Simulation summary

crystal	symmetry	case	theory	remark	result
bare molybdenum(110)	-	inhibitor layer of 1,3-dimethylimidazol-2-ylidene (bound by IMe → C5H7N2* + ½ H2), simulation cell cross-section 1.54 nm²	RPBE//r2SCAN+rVV10	r2SCAN+rVV10 missed its lab check on layers' densities and losses	differential adsorption reaction energy per molecule, 0 → 0.7 molecules/nm² (negative = exothermic) -1.25 eV; differential adsorption reaction energy per molecule, 0.7 → 1.3 molecules/nm² (negative = exothermic) -0.96 eV; differential adsorption reaction energy per molecule, 1.3 → 2 molecules/nm² (negative = exothermic) -0.29 eV; differential adsorption reaction energy per molecule, 2 → 2.6 molecules/nm² (negative = exothermic) 0.05 eV; differential adsorption reaction energy per molecule, 2.6 → 3.3 molecules/nm² (negative = exothermic) 1.11 eV
elemental silicon (Si)	-	substitutional N atom, charge state -1, off-center N, free-carrier scattering neglected, defect concentration 1×10²⁰ cm⁻³	HSE06 (partly with r2SCAN force constants) + T-matrix and Boltzmann transport	the same calculation in r2SCAN missed its lab check on dopants that give free carriers; from a small supercell, whose images affect the defect strongly	lattice contribution to thermal conductivity at 300 K including boundary scattering with Lb = 20 nm 12.7 W/(m·K); lattice contribution to thermal conductivity at 300 K including boundary scattering with Lb = 100 nm 23.1 W/(m·K); lattice contribution to thermal conductivity at 300 K including boundary scattering with Lb = 1000 nm 35.2 W/(m·K)
InF3(01-12) facet	-	reaction In* + 3 F* + SiCl4(g) → In vacancy + InF2Cl(g) + SiFCl3(g) at a top In atom (originally bonded to 6 F), 1.17 nm^2 surface supercell	ωB97M-V//r2SCAN+rVV10	r2SCAN+rVV10 missed its lab check on which materials etch	overall ΔE per removed atom 3.70 eV
bare tungsten(110)	-	full inhibitor layer of benzoic acid (bound by PhCOOH → C7H5O2* + ½ H2), A = 1.48 nm², θ = 2.0 molecules nm⁻²	r2SCAN+rVV10	-	widest opening diameter with the most weakly bound molecule removed 6.6 Å; fractional surface coverage by the molecules' van der Waals spheres 0.88; largest gap diameter 1.3 Å; average height of each molecule's highest atom above the surface 2.9 Å
ZnInGaO4	R3m	Fe on In's site, ordered model, neutral, 5 unpaired electrons, 1e20 defects/cm³, averaged over directions	HSE06 (partly with r2SCAN force constants) + T-matrix and Boltzmann transport	the same calculation in r2SCAN missed its lab check; leaves out scattering by the defect's spin or reorientation; the real, disordered material conducts heat much less well; probably a little high, from the phonon mesh	relative decrease in lattice thermal conductivity κL at 300 K 5.1 %; additional thermal resistivity at 300 K 2.1 m K/kW
OH-covered Cu2O(100) (5.6 bridging OH per nm²), a model for native Cu oxide	-	reaction O-H* + HfCl4 → O-HfCl3* + HCl at a full inhibitor layer of ethanol (bound by EtOH + OH* → C2H5O* + H2O; 5.6 per nm²), less one molecule per cell,, surface cell area 1.43 nm², p = 10 Pa	transition-state theory on HSE06-D3(BJ)//r2SCAN+rVV10	not checked against measurements; with estimated vibrations	log10(k/s⁻¹) from the adsorbed state at 250 °C 4.6
amorphous SiO2	-	one CH4 molecule, at one cell's bottleneck, in a ring of 9 Si and 9 O atoms, centred 2.05 Å from the nearest atom of the undisturbed glass, closest contact H to O 1.96 Å	r2SCAN+rVV10	a learned potential made the glass	site-to-site jump distance across the barrier 6.3 Å; maximum displacement of any glass atom between the initial and final states of the hop 0.5 Å; single-hop migration barrier from the shallower site (coarser settings) 1.53 eV; hopping barrier for that one jump from its deeper minimum, using coarser settings 1.91 eV
Σ27 (115)[1-10] symmetric tilt grain boundary in rock-salt TiC	-	-	r²SCAN	-	nearest-neighbor C-C distance (shortest) 1.39 Å; closest C-Ti approach 2.03 Å; nearest-neighbor Ti-Ti distance (shortest) 2.88 Å
Ti2AlN	P63/mmc	Cu migration by the vacancy mechanism, on Al's site, paired with a vacancy of Al	RPBE on r2SCAN geometries	the same calculation in r2SCAN missed its lab check; diffusion in real samples may be far faster	activation energy for diffusion including the vacancy formation energy relative to bulk aluminum 3.73 eV
XeF2 adsorbed on the clean, buckled-dimer Ge(100)-p(2×2) surface	-	coverage 0.78 per nm², reacted: split into Xe (unbound) and 2 × F (on Ge), 2 Xe-F bonds opened	ωB97M-V//r2SCAN+rVV10	the same calculation in r2SCAN+rVV10 missed its lab check	reactive adsorption energy relative to the gas-phase molecule (negative = exothermic) -6.66 eV
hydroxylated ZrO2(-111) in the monoclinic phase, with 4.5 bridging OH/nm²	-	reaction O-H* + HfCp2Cl2 → O-Hf(C5H5)Cl2* + CpH (HfCp2Cl2 = dichlorobis(cyclopentadienyl)hafnium), simulation cell cross-section 1.33 nm²	ωB97M-V//r2SCAN+rVV10	r2SCAN+rVV10 missed its lab check on barriers; a higher saddle may lie on the way; a lower path may exist; includes a rearrangement of the surface; other bonds change too	transition-state energy relative to the adsorbed state 1.45 eV
β-Si3N4 (0001) surface with NH2 and NH densities of 6.0 and 6.0 nm⁻², respectively	-	reaction N-H* + AlCl3 → N-AlCl2* + HCl (first ligand exchange), periodic surface cell, 1.50 nm²	transition-state theory on r2SCAN+rVV10	this method missed its lab check on barriers; the products lie above the transition state; the saddle may be that of another motion	log10 k (s⁻¹) for barrier crossing from the adsorbed state, 100 °C -4.6; log10 k (s⁻¹) for barrier crossing from the adsorbed state, 200 °C -0.8; log10 k (s⁻¹) for barrier crossing from the adsorbed state, 300 °C 1.6; log10 k (s⁻¹) for barrier crossing from the adsorbed state, 400 °C 3.3
O vacancy with added N near the amorphous HfO2/amorphous In3GaZn2O8 interface	-	0.1 Å into the a-HfO2 from interface 1	HSE	one site in one model	total spin moment in charge state +2 1 Bohr magnetons; shortest interatomic distance from the N atom to a bonded neighbour, O, charge state +2 1.371 Å; intrinsic atomic orbital charge, N atom, q = +2 -0.47 e; Hirshfeld spin population of the most spin-polarized atom, N, charge state +2 0.61 Bohr magnetons
iodine–hafnium neutral-atom pair in isolation	-	lowest state found, repulsive part of V(R), classical collision of moving Hf with stationary I, lab-frame projectile energy	scalar-relativistic r2SCAN	not checked against measurements	stopping cross section due to elastic nuclear collisions at 241 eV 684 eV Å²; stopping cross section due to elastic nuclear collisions at 722 eV 1300 eV Å²; stopping cross section due to elastic nuclear collisions at 2406 eV 2440 eV Å²; stopping cross section due to elastic nuclear collisions at 7219 eV 4120 eV Å²
Ni(111): SiH2OC(CH3)(CHC(CH3)(O))* -> SiHOC(CH3)(CHC(CH3)(O))* + H*	-	-	harmonic transition-state theory on optB88-vdW//rev-vdW-DF2	the same calculation in rev-vdW-DF2 missed its lab check on barriers	200 °C forward rate constant, log10(k/s⁻¹) 13.0; 300 °C forward rate constant, log10(k/s⁻¹) 13.1; 400 °C forward rate constant, log10(k/s⁻¹) 13.1; log10(k_rev/s⁻¹) at 300 °C, per site at unit coverages 9.6
gaseous WF	-	name: tungsten monofluoride	ωB97M-V//ωB97X-D3(BJ)	not checked against measurements	EA (vertical) 1.35 eV; adiabatic electron affinity 1.36 eV; VDE (anion) 1.40 eV